## surface reaction OCHCH$_{2}$CO(ads) + O(ads) → OCCH$_{2}$CO(ads) + OH(ads) on Ir(100)
rev-vdW-DF2 results
remark: not checked against measurements
reaction energy (each species adsorbed separately): -0.55 eV

## surface reaction COH_ads → OH_ads + C$_{ads}$ at the Al/Co-terminated (110) surface of CoAl
RPBE//rev-vdW-DF2 results
remark: not checked against measurements
reaction energy (each species adsorbed separately): 0.08 eV

## 2×1-reconstructed Si(001), otherwise H-terminated, reaction InCl3(g) → InCl2* + Cl* (dissociative adsorption) at neighbouring atoms of two dimers in one row (bare Si and bare Si), cell cross-section 2.36 nm² parallel to the surface
HSE06-D3(BJ)//r2SCAN+rVV10 results
remark: not checked against measurements
reaction energy (from the separated reactants to the product): -3.45 eV

## reaction AlH(CH3)2* → AlH(CH3)* + CH3* on Al-terminated γ-TiAl(110) precovered with 7.3 Br per nm², 1.37 nm² of surface per periodic cell
rev-vdW-DF2 results
remark: this method puts whole depositions too far uphill; the surface itself rearranges; the layer rearranges into a lower form than its reference; an adsorbed state may be short-lived; the layer has a lower arrangement that the search missed; may include a further rebuilding of the surface
reaction energy (each species adsorbed separately): -0.35 eV

## otherwise H-covered Si0.25Ge0.75(001)-2×1, reaction Cl* + H* → HCl(g) (recombinative desorption) at neighbouring atoms of two dimers in one row (Si-Cl and Si-H), 2.51 nm² cell
HSE06-D3(BJ)//r2SCAN+rVV10 results
remark: not checked against measurements; one random arrangement of the alloy
reaction energy (to the separated products): 3.19 eV
reaction energy (to the adsorbed products, before desorption): 2.93 eV
desorption energy of the gaseous product: 0.25 eV

## a-Si$_{3}$N$_{4}$ surface at coverages of 4.3 nm⁻² for NH$_{2}$ and 4.3 nm⁻² for NH, etch step (*N)2SiF2 + HF(g) → (*N)SiF3 + *NH (HF breaking the Si-N back bond, with a neighbouring group of the surface as the proton's relay; once the site has reacted with 1 HF), 1.16 nm² slab cell, reaction at the Si with starting bonds of 1.59 and 1.61 Å to F and 1.73 and 1.75 Å to N, of which the 1.73 Å one is cleaved
RPBE//r2SCAN+rVV10 results
remark: not checked against measurements; its edge-sharing tetrahedra may be unusually reactive; one patch of a glass that a learned potential made; one site of one small amorphous model; the surface is metastable, as it has a lower form
reaction energy (from the separated reactants to the product): 0.42 eV

## splitting of Al(C$_{2}$H$_{5}$)Cl* into AlCl* and C$_{2}$H$_{5}$* on the NiAl(100) surface with aluminum as the outermost layer
r2SCAN+rVV10//rev-vdW-DF2 results
remark: this method puts whole depositions too far uphill
reaction energy (each species adsorbed separately): -0.55 eV

## splitting of SiF$_{3}$CH$_{3}$* into CH$_{3}$* and SiF$_{3}$* on the Mo$_{5}$Si$_{3}$(110) surface with silicon as the outermost layer
r2SCAN+rVV10//rev-vdW-DF2 results
remark: not checked against measurements
reaction energy (each species adsorbed separately): -0.46 eV